CdGeSTe (R3m, no. 160) by PET-OMat-S (machine-learned potential) (remark: without LO-TO splitting) => top optical phonon 200 cm⁻¹